Computed values

When an O atom (bonded to 1 In and 2 Ga; 3.73 Å from the defect) at interstitial H (charge -1; as a hydroxyl; nearest metals Ga at 2.4 Å, Zn at 2.5 Å, Ga at 2.7 Å, In at 2.9 Å and Zn at 3.0 Å) in low-density a-InGaZnO$_{4}$ (ρ = 5.53 g/cm³) is calculated with r2SCAN (remark: not checked against measurements; a learned potential made the glass; metals trap two of the electrons, and in HSE06 such forms are almost never as stable as charge +1; includes a lasting rearrangement of the glass; without the cell's charged background, about 0.2 eV higher per unit of positive charge; with the core hole its sign may differ), the initial-state O 1s binding energy relative to the average for oxygen in the defect-free film is -0.34 eV and the O 1s binding energy shift in the initial-state approximation, relative to the same atom without the defect is -0.28 eV.